Calculated properties

We ran TASK on a Si dangling bond (backed by three N) near the interface of SiO2 on Si3N4 (6.8 Å into the amorphous Si3N4 from interface 1) (remark: one site in one model; a lower state of another sort isn't counted; the same calculation in HSE06 missed its lab check) and found that its thermodynamic charge-state transition energy (+1/-1) measured from the valence band top of amorphous Si3N4 is 3.20 eV.